Computed values

Ti6PdBi (space group Pm-3, no. 200) was studied in DFT-r2SCAN, where its magnitude of ms(Ti) with SOC equals 0.30 μ_B.